Computed values

According to Stillinger-Weber (force field), Zn3S2Se [Cc] (uniaxially strained by -1.6% along [100]) has a volume per atom of 21 Å³/atom.

At the PBE+D3(BJ) level, TiPt2Se6 [P-3m1] (uniaxially strained by +1.2% along [1-100]) shows a mean strain normal to the load axis of -0.396 %.

According to PBE+D3(BJ), Ge4SSe7 [C2] (remark: doubtful: it relaxed to a cell whose proportions differ from the given one's by over 8%) has a formation energy from the elements of -0.2 eV/atom.

According to PBEsol, BiAsSe4 [I4_1/a] has a formation energy from the elements of 0.0 eV/atom.